Computed values

Cs3AlO3 (P2_1/c), phosphorus incorporated on the oxygen sublattice (site 2 of 3), 1-in-12 replacement
functional: HSE06@PBE
computed HOMO-LUMO energy gap ΔE_HL: 1.546 eV
total spin magnetic moment of the cell: 1 μB
highest spin magnetic moment among all atomic sites: 0.259 μB

Al3NAs2 (I-4m2), (100) surface, 3.8 Å film
functional: revTPSS
computed bandgap energy: 1.13 eV

Ge2SSe (P21/m)
functional: rev-vdW-DF2
electron band mass: 0.26 m_0

Hf2ZrTiS8, sheet
functional: SevenNet-0 (machine-learned potential)
formation energy: -1.47 eV per atom

(010) TaNbAsP surface (Imm2), film thickness 5.1 Å
functional: MACE-MPA-0 (machine-learned potential)
surface energy per unit area: 2.19 J/m²

ThRu3B2 (P6/mmm), neutral Ru-on-B antisite, 36-atom cell
functional: r2SCAN meta-GGA
DOS within ~0.4 eV of E_F: 0.584 states/eV per atom

LaZnSbO (P4/nmm)
functional: DFT (PBE)
volume: 21.7 Å3/atom

NiO2 (I4/m), (110) surface, 6.7 Å film
functional: DFT (PBEsol)
electron work function: 7.40 eV